alpha-AlF3 (R-3c, #167), Ni substituting for Al (NiAl) by r2SCAN with HSE06 band edges (remark: such peaks were too low in GaN; this method missed its lab check on levels) => emission maximum assuming radiative electron capture by a center of charge 0 5.40 eV
antiparallel bilayer of CdI2-type CaCl2 on InSe sliding from AbbA BaC to AbbA CbA stacking, stacking listed bottom to top, anions in uppercase, layers strained to a common in-plane lattice constant by DFT (LDA) (remark: not checked against measurements) => lattice parameter a 3.962 angstrom, change in the electrostatic potential offset (upper vacuum plateau minus lower) 106.8 mV, switchable out-of-plane polarization P_2D (half the absolute change in dipole per area) 0.473 pC/m, sliding barrier (out of AbbA BaC stacking) 20.21 meV per unit cell, sliding barrier per area (out of AbbA BaC stacking) 1.487 meV/Å², sliding barrier (out of AbbA CbA stacking) 13.20 meV per unit cell
dissociation C2H4O2 ⇌ C2H3O2⁻ + H⁺ in water, ligand, in any protonation state: acetate by ωB97M-V/SMD//B3LYP-D4 with no outer waters and a literature proton hydration energy (remark: this method missed its lab check; the method's mean absolute error on like measurements is 3.0 log units) => pK_a at 25 °C 6.6, standard-state reaction Gibbs free energy (25 °C) 37.9 kJ mol⁻¹
Si-Si scission by HCl(aq) (Si model cluster: SiH(SiH3)2-SiH3), direct reaction with 1 M pre-associated etchant without forming an adduct, 3 extra explicit solvent waters by DLPNO-CCSD(T)/CBS//B3LYP-D4 plus ωB97M-V/SMD solvation (remark: this method missed its lab check) => effective activation Gibbs energy at 25 °C (maximum rise above the lowest preceding minimum, reactants included) 148.7 kJ mol⁻¹, log10 of the Eyring rate constant per bond (s⁻¹) at 25 °C and 1 M preassociated etchant -13.3